According to a collision-limit estimate on ωB97M(2)//PBE0-D3(BJ), the gas-phase reaction AlMe2Cl(NMe3) → AlMe2Cl + NMe3 (remark: not checked against measurements) has an upper limit of log10 k∞ (k∞ in s⁻¹) at 200 °C of 4.1, an upper limit of log10 k∞ (k∞ in s⁻¹) at 300 °C of 6.6 and an upper limit of log10 k∞ (k∞ in s⁻¹) at 400 °C of 8.4.
At the one-shot HSE06 on r²SCAN+rVV10 orbitals and geometries level, an isolated slab with 8 metal-atom layers built from bulk P42/nmc HfO2 in the (001) orientation (indexed on a 3.6 × 3.6 × 5.2 Å cell, with 2 H2O taken up on each face per 25 Å² cell) (remark: not checked against measurements; it may have no barrier to the lower form; sensitive to the arrangement of H; only metastable; the k-mesh can miss a band edge) shows an ionization energy averaged over both surfaces of 7.29 eV, a mean electron affinity of the two faces of 1.21 eV and a calculated VBM–CBM gap (counting any surface states) of 6.08 eV.